Simulation summary

| Crystal | Symmetry | Method | Calculated E_gap [eV] | lab value |
|---|---|---|---|---|
| rock salt PbTe | Fm-3m | DFT-HSE06 | 1.1 | band gap 0.32 eV (rock salt, 300 K) |